Relaxed structures from a DFT study of the reaction GeCl3* → GeCl2* + Cl* (decomposition of an adsorbed fragment; the group's Cl moves to a surface Si atom that is two bonds from its site, and its Ge atom bonds to a surface Si atom that is two bonds from its site) at the two atoms of one dimer (Si-GeCl3 and Si-Cl) on otherwise clean Si(001)-2×1

They can include metastable forms and reference structures, such as a clean host or a free molecule. Learned potentials proposed many of the starting structures, and made any amorphous part.

A slab (Cl4GeH32Si112), relaxed in r2SCAN+rVV10 with the first 64 atoms held:
149
Lattice="15.3748 0 0 0 15.3748 0 0 0 25" pbc="T T F"
H 1.922 0.789 6
H 5.766 0.789 6
H 9.609 0.789 6
H 13.453 0.789 6
H 1.922 3.055 6
H 5.766 3.055 6
H 9.609 3.055 6
H 13.453 3.055 6
H 1.922 4.633 6
H 5.766 4.633 6
H 9.609 4.633 6
H 13.453 4.633 6
H 1.922 6.899 6
H 5.766 6.899 6
H 9.609 6.899 6
H 13.453 6.899 6
H 1.922 8.476 6
H 5.766 8.476 6
H 9.609 8.476 6
H 13.453 8.476 6
H 1.922 10.742 6
H 5.766 10.742 6
H 9.609 10.742 6
H 13.453 10.742 6
H 1.922 12.32 6
H 5.766 12.32 6
H 9.609 12.32 6
H 13.453 12.32 6
H 1.922 14.586 6
H 5.766 14.586 6
H 9.609 14.586 6
H 13.453 14.586 6
Si 1.922 1.922 6.968
Si 5.766 1.922 6.968
Si 9.609 1.922 6.968
Si 13.453 1.922 6.968
Si 1.922 5.766 6.968
Si 5.766 5.766 6.968
Si 9.609 5.766 6.968
Si 13.453 5.766 6.968
Si 1.922 9.609 6.968
Si 5.766 9.609 6.968
Si 9.609 9.609 6.968
Si 13.453 9.609 6.968
Si 1.922 13.453 6.968
Si 5.766 13.453 6.968
Si 9.609 13.453 6.968
Si 13.453 13.453 6.968
Si 0 1.922 8.327
Si 3.844 1.922 8.327
Si 7.687 1.922 8.327
Si 11.531 1.922 8.327
Si 0 5.766 8.327
Si 3.844 5.766 8.327
Si 7.687 5.766 8.327
Si 11.531 5.766 8.327
Si 0 9.609 8.327
Si 3.844 9.609 8.327
Si 7.687 9.609 8.327
Si 11.531 9.609 8.327
Si 0 13.453 8.327
Si 3.844 13.453 8.327
Si 7.687 13.453 8.327
Si 11.531 13.453 8.327
Si 15.315 -0.001 9.677
Si 3.895 3.847 9.683
Si 7.654 3.849 9.685
Si 15.344 3.843 9.688
Si 11.559 3.851 9.704
Si 3.864 7.681 9.679
Si 7.642 7.682 9.685
Si 11.575 7.674 9.667
Si 15.335 7.685 9.668
Si 3.889 11.537 9.67
Si 7.658 11.532 9.673
Si 11.594 11.543 9.675
Si 15.355 11.537 9.683
Si 3.871 15.372 9.696
Si 7.651 15.371 9.707
Si 11.54 15.369 9.702
Si 1.893 0.004 10.939
Si 1.941 3.847 10.943
Si 9.619 7.65 10.922
Si 1.903 7.69 10.942
Si 1.946 11.536 10.941
Si 9.629 11.554 10.912
Si 9.59 3.867 10.98
Si 9.592 15.356 11.017
Si 13.434 -0.001 11.134
Si 13.462 3.839 11.148
Si 5.779 3.853 11.143
Si 5.742 7.672 11.128
Si 13.457 7.681 11.108
Si 5.769 11.54 11.111
Si 13.478 11.547 11.138
Si 5.759 15.365 11.162
Si 9.698 9.604 12.141
Si 1.914 1.925 12.268
Si 9.617 1.942 12.298
Si 1.918 5.769 12.271
Si 9.579 5.787 12.332
Si 1.942 9.614 12.266
Si 9.597 13.4 12.347
Si 1.91 13.459 12.266
Si 5.74 1.93 12.547
Si 13.473 5.776 12.532
Si 5.734 9.612 12.484
Si 13.508 9.602 12.499
Si 13.45 1.911 12.553
Si 5.754 5.771 12.573
Si 5.751 13.429 12.571
Si 13.443 13.464 12.559
Si 7.849 9.596 13.514
Si 11.475 9.612 13.684
Si 0.101 1.816 13.805
Si 11.42 1.878 13.801
Si 3.721 2.038 13.808
Si 7.763 1.973 13.798
Si 3.724 5.66 13.81
Si 11.443 5.773 13.767
Si 0.109 5.885 13.809
Si 0.125 9.498 13.79
Si 3.749 9.722 13.807
Si 3.717 13.343 13.806
Si 11.419 13.486 13.833
Si 0.095 13.575 13.802
Si 7.761 5.81 13.881
Si 7.75 13.339 13.895
Si 2.849 0.003 14.541
Si 0.979 3.849 14.542
Si 2.86 7.697 14.545
Si 0.974 11.54 14.517
Si 8.706 15.359 14.581
Si 10.85 7.729 14.926
Si 8.45 7.839 14.947
Si 10.853 11.484 14.925
Si 10.863 3.841 14.98
Si 8.459 3.864 14.993
Si 8.469 11.327 14.974
Si 10.917 0.006 15.161
Si 0.626 0.006 15.266
Si 3.203 3.849 15.271
Si 0.633 7.698 15.272
Si 3.186 11.531 15.253
Ge 7.863 9.566 16.632
Cl 11.615 7.805 16.85
Cl 5.683 9.479 16.843
Cl 11.65 3.851 16.897
Cl 8.622 9.595 18.66

A slab (Cl4GeH32Si112), relaxed in r2SCAN+rVV10 with the first 64 atoms held:
149
Lattice="15.3748 0 0 0 15.3748 0 0 0 25" pbc="T T F"
H 1.922 0.789 6
H 5.766 0.789 6
H 9.609 0.789 6
H 13.453 0.789 6
H 1.922 3.055 6
H 5.766 3.055 6
H 9.609 3.055 6
H 13.453 3.055 6
H 1.922 4.633 6
H 5.766 4.633 6
H 9.609 4.633 6
H 13.453 4.633 6
H 1.922 6.899 6
H 5.766 6.899 6
H 9.609 6.899 6
H 13.453 6.899 6
H 1.922 8.476 6
H 5.766 8.476 6
H 9.609 8.476 6
H 13.453 8.476 6
H 1.922 10.742 6
H 5.766 10.742 6
H 9.609 10.742 6
H 13.453 10.742 6
H 1.922 12.32 6
H 5.766 12.32 6
H 9.609 12.32 6
H 13.453 12.32 6
H 1.922 14.586 6
H 5.766 14.586 6
H 9.609 14.586 6
H 13.453 14.586 6
Si 1.922 1.922 6.968
Si 5.766 1.922 6.968
Si 9.609 1.922 6.968
Si 13.453 1.922 6.968
Si 1.922 5.766 6.968
Si 5.766 5.766 6.968
Si 9.609 5.766 6.968
Si 13.453 5.766 6.968
Si 1.922 9.609 6.968
Si 5.766 9.609 6.968
Si 9.609 9.609 6.968
Si 13.453 9.609 6.968
Si 1.922 13.453 6.968
Si 5.766 13.453 6.968
Si 9.609 13.453 6.968
Si 13.453 13.453 6.968
Si 0 1.922 8.327
Si 3.844 1.922 8.327
Si 7.687 1.922 8.327
Si 11.531 1.922 8.327
Si 0 5.766 8.327
Si 3.844 5.766 8.327
Si 7.687 5.766 8.327
Si 11.531 5.766 8.327
Si 0 9.609 8.327
Si 3.844 9.609 8.327
Si 7.687 9.609 8.327
Si 11.531 9.609 8.327
Si 0 13.453 8.327
Si 3.844 13.453 8.327
Si 7.687 13.453 8.327
Si 11.531 13.453 8.327
Si 15.31 0.002 9.679
Si 3.905 3.846 9.688
Si 7.669 3.845 9.694
Si 15.351 3.844 9.689
Si 11.572 3.851 9.703
Si 3.858 7.681 9.679
Si 7.634 7.687 9.68
Si 11.572 7.676 9.668
Si 15.325 7.684 9.676
Si 3.897 11.539 9.674
Si 7.663 11.533 9.677
Si 11.603 11.54 9.67
Si 15.366 11.534 9.68
Si 3.866 15.373 9.694
Si 7.626 15.371 9.695
Si 11.529 15.369 9.7
Si 1.889 0.005 10.938
Si 1.947 3.847 10.944
Si 1.897 7.69 10.943
Si 9.61 7.661 10.911
Si 1.952 11.537 10.944
Si 9.643 11.549 10.908
Si 9.614 3.86 10.989
Si 9.564 15.348 10.991
Si 13.421 0.009 11.134
Si 13.471 3.845 11.15
Si 5.736 7.676 11.124
Si 13.445 7.673 11.126
Si 5.776 11.549 11.123
Si 13.489 11.537 11.126
Si 5.794 3.845 11.155
Si 5.745 15.365 11.166
Si 9.7 9.607 12.152
Si 1.919 1.924 12.268
Si 9.595 1.916 12.299
Si 1.916 5.769 12.273
Si 9.598 5.801 12.321
Si 1.941 9.614 12.268
Si 9.542 13.403 12.321
Si 1.91 13.462 12.269
Si 5.733 9.613 12.483
Si 13.507 9.604 12.506
Si 13.464 13.461 12.53
Si 5.759 1.922 12.567
Si 13.447 1.921 12.561
Si 5.752 5.774 12.567
Si 13.45 5.766 12.559
Si 5.766 13.439 12.589
Si 7.845 9.609 13.519
Si 11.475 9.603 13.702
Si 0.105 1.819 13.806
Si 7.782 1.815 13.836
Si 3.726 2.031 13.812
Si 11.419 2.024 13.827
Si 3.725 5.662 13.812
Si 11.41 5.708 13.804
Si 0.104 5.882 13.812
Si 0.125 9.496 13.794
Si 3.749 9.722 13.809
Si 3.719 13.349 13.807
Si 11.426 13.411 13.761
Si 0.097 13.575 13.806
Si 7.757 5.849 13.877
Si 7.774 13.455 13.912
Si 2.843 0.003 14.55
Si 0.988 3.851 14.541
Si 2.859 7.698 14.548
Si 0.977 11.539 14.518
Si 10.49 0.015 14.562
Si 8.704 3.83 14.587
Si 10.873 7.7 14.933
Si 10.799 11.477 14.949
Si 8.475 7.86 14.955
Si 8.396 11.372 14.963
Si 10.923 3.867 15.239
Si 0.617 0.008 15.273
Si 3.21 3.847 15.271
Si 0.631 7.695 15.274
Si 3.187 11.535 15.251
Si 8.284 15.353 15.263
Ge 7.859 9.58 16.631
Cl 5.676 9.446 16.812
Cl 11.618 7.73 16.865
Cl 11.585 11.512 16.866
Cl 8.58 9.593 18.67
